LaPdAuAg (R3m)
functional: DFT (r2SCAN)
unit-cell edge length a: 4.651 Å
cell parameter along the c axis: 14.29 Å
ρ_calc: 10.24 g/cc
mean distance to the closest neighbouring atom: 2.831 Å
shortest nearest-neighbor distance: 2.730 Å